| Crystal | Case | Functional | Remark | Reaction energy from the separated reactants to the adsorbed products [eV] |
|---|---|---|---|---|
| amorphous Si3N4 with surface densities of 4.3 NH2 and 4.3 NH per nm² | reaction MoO2Br2 → MoO2Br2* (in which the surface's Si-N bond parts) at a full inhibitor layer of acetylacetone (enol) (bound by Hacac + NH2* → C5H7O2* + NH3; 3.4 per nm²), less one molecule per cell,, 1.16 nm² cell | rev-vdW-DF2//r²SCAN+rVV10 | not checked against measurements; its edge-sharing tetrahedra may be unusually reactive; one patch of a glass that a learned potential made; the slab has a lower form | -0.79 |